Simulation summary

According to r2SCAN, F on O's site next to a vacancy of O in rutile SnO2 [P42/mnm] (charge +1, atom: Sn with 4 O at 2.04 to 2.11 Å and 1 F at 2.27 Å, 1.9 Å from the defect) has a ground-state q$_{Bader}$(Sn) of 2.01 e and a Bader charge difference Δq of Sn (defective minus pristine crystal) of -0.57 e.